Within DFT-PBEsol, InCa₃N (#221) is found to have a magnetization M of 0.0 μ_B/atom.

Within r2SCAN+D4, BiLuI₃Br₃ (#146) is found to have a magnetization M of 0.0 μ_B/atom.

Within DFT (r2SCAN), TlLi₆Te (#166) is found to have a magnetization M of 0.0 μ_B/atom.

Within hybrid DFT (HSE06), MoKO₃F (#11) is found to have a magnetization M of 0.0 μ_B/atom.